Computed values

beta-trisilicon tetranitride in P6₃/m, #176, N self-interstitial, charge +1, C1 symmetry, local vibrational mode: the 2nd highest of 2, mainly a stretch of Si-N, in a phonon gap by r2SCAN (remark: the structure may be metastable in r2SCAN; may lie within the host's longitudinal optical band) => share of the mode's kinetic energy (on the defect's N) 0.52, share of the mode's kinetic energy (on a Si 1.77 Å from the defect's N) 0.15, share of the mode's kinetic energy (on an N 1.25 Å from the defect's N) 0.13, share of the mode's kinetic energy (on a Si 1.84 Å from the defect's N) 0.04, angle of the motion from the c axis (for the defect's N) 86 degrees
Ru(CH3C(CH2)CC(CH2)CH3) adsorbed on Ru(10-11) by optB88-vdW//rev-vdW-DF2 (remark: the same calculation in rev-vdW-DF2 missed its lab check) => formation energy (against Ru(s), CH4(g) and H2(g)) 5.20 eV
aqueous [Ir(NH3)4(H2O)2]⁴⁺, octahedral, doublet by ωB97M-V/SMD//B3LYP-D4 with 12 explicit outer waters => total intrinsic atomic orbital charge on the outer waters 1.44 e
low-cristobalite SiO₂ (101) facet terminated by single silanols at 4.9/nm², C atom (in C6H15O3Si; bonded to 2 H, O and C; one of 3 alike) of the adsorbed product of the step O-H* + Si(OEt)4 → O-Si(OEt)3* + EtOH, coverage 0.61 × 10¹⁴ cm⁻² by r2SCAN ΔSCF on r2SCAN+rVV10 geometries (remark: its lab check passed, but had no case like this; the product may have lower forms) => core-level C 1s binding energy (from the vacuum level of the adsorbate-free surface, calibrated to one measured line) 292.20 eV
isolated neutral Na–Co atom pair, lowest-energy state found, with respect to the isolated atoms by scalar-relativistic Hartree-Fock (remark: not checked against measurements) => interaction energy (0.15 Å apart) 10121.2 eV, interaction energy (0.2 Å apart) 5755.7 eV, interaction energy (0.25 Å apart) 3628.3 eV, interaction energy (0.3 Å apart) 2454.2 eV, interaction energy (0.35 Å apart) 1652.4 eV, interaction energy (0.4 Å apart) 1135.6 eV
IrF₅* → IrF₄* + F* on Ir(111) by rev-vdW-DF2 (remark: this method puts whole depositions too far uphill) => reaction energy (each species adsorbed separately) -0.33 eV
dissociative electron attachment to gas-phase Mg(CF₃)₂ forming CF₃⁻ and Mg(CF₃) by B2GP-PLYP-D3(BJ)//ωB97X-D3(BJ) (remark: not checked against measurements) => thermochemical threshold energy at 0 K 1.02 eV
mono-F-terminated Si(100)-(2×1) (one F bonded to each dimer atom), etch step (*Si)2(*SiF)GeF + F(g) → (*Si)2GeF2 + *SiF• (F• breaking the Ge-Si dimer bond, from the Ge side; Ge in place of the reacting Si atom), periodic surface cell, 1.18 nm² in area by HSE06-D3(BJ)//r2SCAN+rVV10 with a ωB97M-V cluster correction (remark: not checked against measurements) => reaction energy (from the separated reactants to the product) -3.06 eV
3-layer stack of InSe in AbbA BccB AbbA stacking, stacking read from the bottom up, capitals denote anions, perpendicular displacement field D/ε0, positive from bottom to top, ions clamped by HSE06 on r2SCAN+rVV10 geometries (remark: not checked against measurements) => out-of-plane electronic polarizability per area over ε0 (slope of the potential step against the field) 21.45 Å
the reaction CH3NH* → CH3* + NH* on N-terminated ε-TaN(10-11) by harmonic transition-state theory on r2SCAN+rVV10//rev-vdW-DF2 (remark: the same calculation in rev-vdW-DF2 missed its lab check on barriers) => log10 of the forward rate constant in s⁻¹ (200 °C) -0.6, log10 of the forward rate constant in s⁻¹ (300 °C) 1.8, log10 of the forward rate constant in s⁻¹ (400 °C) 3.5, log10 of the backward rate constant in s⁻¹ (300 °C, per site at unit coverages) -9.4
product complex (PC) for the silylation HfCl₄(g) + SiH₂Cl₂(g) → Hf(SiHCl₂)Cl₃(g) + HCl(g), singlet state by ωB97M-V//ωB97X-D3(BJ) (remark: not checked against measurements) => enthalpy at 298 K relative to the separated reactants 160.3 kJ/mol
(0001) facet of Ti₅Si₃, Si/Ti-terminated, with adsorbed Si atoms, slab area 1.44 × 10⁻¹⁴ cm² per cell by RPBE//rev-vdW-DF2 (remark: not checked against measurements; its magnetic state may differ from rev-vdW-DF2's; the program warned about an electronic state) => mean formation energy per adsorbate (0.7 per nm², against SiH4(g) and H2(g)) -0.11 eV, mean formation energy per adsorbate (2.1 per nm², against SiH4(g) and H2(g)) -0.07 eV, mean formation energy per adsorbate (4.2 per nm², against SiH4(g) and H2(g)) -0.10 eV, mean formation energy per adsorbate (6.3 per nm², against SiH4(g) and H2(g)) -0.10 eV, mean formation energy per adsorbate (16.7 per nm², against SiH4(g) and H2(g)) -0.09 eV
gas-phase dissociation MoCl3(NCMe)2⁻ (in loosely held pieces) → MoCl2(NCMe)2⁻ + Cl, NCMe: acetonitrile by ωB97M-V//ωB97X-D3(BJ) (remark: not checked against measurements; a ground state's spin is unsure) => dissociation energy at 0 K 5.07 eV
the gas-phase ion-pair formation e⁻ + GaO(OH) → Ga(OH)⁺ + O⁻ + e⁻ by B2GP-PLYP-D3(BJ)//ωB97X-D3(BJ) (remark: not checked against measurements) => thermochemical threshold energy at 0 K 11.47 eV
bare NiSi(010), in the setting Pnma, whose b is the shortest axis, reacted GaEt3 (split into C2H5Ga (on Ni) and 2 × C2H5 (on Si)), coverage 0.89 per nm² by r2SCAN on r2SCAN+rVV10 geometries (remark: the thin slab distorts; the surface is metastable, as it has a lower form; other products may be lower) => work function with the adsorbate 3.91 eV
m-hafnium dioxide, Si-for-Hf substitution paired with an O self-interstitial, C1-symmetric defect at the 3-fold O site, q = +1 by PBEsol at r2SCAN's lattice => bond length O-O (at the defect) 1.364 Å, mean distance from Si to 2 O neighbours (for the defect's Si) 1.768 Å
ferroelectric Pca2_1 ZrO₂(001) film sandwiched between V(110) electrodes under short-circuit conditions, abrupt single-domain model, 8 cation planes across the film, bcc V lattice-matched to the film by strain, cubic fluorite as the polarization reference by RPBE on r2SCAN+rVV10 geometries (remark: not checked against measurements; a band edge is near the Fermi level in r2SCAN+rVV10, so carriers may spill into the film) => out-of-plane electric field in the film (negative if it opposes the polarization) -3.1 MV/cm
the gas-phase dissociative ionization e⁻ + SnCl3I → SnCl3 + I⁺ + 2 e⁻ by B2GP-PLYP-D3(BJ)//ωB97X-D3(BJ) (remark: not checked against measurements) => thermochemical threshold energy at 0 K 12.72 eV
the reaction H2* → 2 H* on Rh(111) precovered with 9.9 CO per nm², 1.01 nm² cell by rev-vdW-DF2 (remark: this method missed its lab check on clean surfaces' barriers) => activation barrier from the adsorbed reactant 0.08 eV, reverse activation barrier from the separately adsorbed products 0.50 eV, energy of the transition state relative to the gas-phase reactant -0.06 eV, energy of the transition state less that on the clean surface, both relative to the gas 0.38 eV
nickel disilicide in Fm3̄m, #225, freestanding 0.62-nm-thick (111)-oriented thin film, 6 atomic layers, Si termination top and bottom, bulk-truncated d12(Si–Ni) = 0.78 Å, ordered N adatoms (8 nm⁻²) on the top face only by r2SCAN (remark: this method missed its lab check on elements' work functions; the adsorbed layer is unstable against desorbing as molecules) => work function (mean of the top and bottom faces) 5.72 eV
interstitial H in amorphous InGaZnO4 (cooled at 270 K/ps), 168-atom sample no. 5, Fermi level at the conduction band minimum, against ½H2 by HSE06 (remark: a learned potential made the glass; not checked against measurements) => formation energy at the most stable site (charge +1) -1.01 eV, formation energy at the most stable site (charge -1, counting only the hydride at -1) 0.25 eV
polar orthorhombic HfO₂ (space group Pca2_1) with 6.25% of the cations replaced by Al and 6.25% by Ta, (001) film, εxx = εyy = -2%, single SQS cell (Hf₂₈Al₂Ta₂O₆₄) by HSE06 on r2SCAN+rVV10 geometries (remark: not checked against measurements) => calculated band gap (counting any defect levels) 5.40 eV
C adatom defect in free-standing monolayer MoSe₂ (2H phase) by HSE06 (remark: the same atoms are lower as another defect; such values missed their lab check) => transition level above valence band (+2/+1) -0.18 eV, transition level below conduction band (+2/+1) 2.15 eV, transition level relative to the vacuum level (+2/+1) -5.90 eV, transition level above valence band (+1/0) 0.67 eV, transition level below conduction band (+1/0) 1.31 eV, transition level relative to the vacuum level (+1/0) -5.06 eV
perovskite compound BiAlO₃, R3c, cell relaxed at zero pressure, pseudocubic frame with a ≤ b ≤ c by PBEsol (remark: not checked against measurements) => mean polar displacement of Al along a 0.081 Å, mean polar displacement of Al along b 0.081 Å, mean polar displacement of Al along c 0.081 Å